{"formula": "Li2V8Au3H7", "sg": "I-4m2", "xc": "DFT (r2SCAN)", "net spin moment [μB/atom]": 0.00}